{"compound": "reaction Ru(hfac)2(CO)2* → Ru(CF3C(O)CC(CF3)O)(hfac)(CO)2* + H* on Ru(0001) precovered with 15.7 Zn per nm²", "system": "1.59 nm² cell, hfac: hexafluoroacetylacetonate", "method": "RPBE//rev-vdW-DF2", "remark": "the barrier may be too high, as the path starts above the reactants' lowest state; the clean surface was searched harder than the layer; it binds differently on the clean surface", "difference in gas-referenced transition-state energy between the covered and clean surfaces (covered − clean) [eV]": 2.54}
{"compound": "dissociation of adsorbed H2 into 2 adsorbed H atoms on Mo(321) at an O precoverage of 10.8 nm⁻²", "system": "slab area 1.11 × 10⁻¹⁴ cm² per cell", "method": "r2SCAN+rVV10//rev-vdW-DF2", "remark": "the same calculation in rev-vdW-DF2 missed its lab check on clean surfaces' barriers; the clean surface's value is doubtful", "difference in gas-referenced transition-state energy between the covered and clean surfaces (covered − clean) [eV]": 0.16}
{"compound": "reaction Rh(C2H4)2(acac)* → Rh(C2H4)2* + acac* on Rh(211) precovered with 5.6 Al per nm²", "system": "1.78 nm² cell, acac: acetylacetonate", "method": "RPBE//rev-vdW-DF2", "remark": "it binds differently on the clean surface", "difference in gas-referenced transition-state energy between the covered and clean surfaces (covered − clean) [eV]": -0.38}
{"compound": "reaction Ir(hfac)(CO)2* → Ir(CO)2* + hfac* on Ir(111) precovered with 7.4 Si per nm²", "system": "1.61 nm² cell, hfac: hexafluoroacetylacetonate", "method": "optB88-vdW//rev-vdW-DF2", "remark": "the same calculation in rev-vdW-DF2 missed its lab check on clean surfaces' barriers; only an estimate, as no saddle converged; the clean surface's value is doubtful", "difference in gas-referenced transition-state energy between the covered and clean surfaces (covered − clean) [eV]": 0.09}